Simulation summary

We ran r2SCAN on InN (P63mc) with Sn on 6.25% of the In sites (2.0×10²¹ cm⁻³) (periodic array of neutral dopants, at the undoped r2SCAN lattice) (remark: not checked against measurements) and found that its mean linear lattice strain if the cell were freed is 0.131 %, its lattice strain along c if the cell were freed is 0.311 %, its lattice strain perpendicular to c if the cell were freed is 0.041 % and its linear lattice strain per dopant density is 0.66 Å³.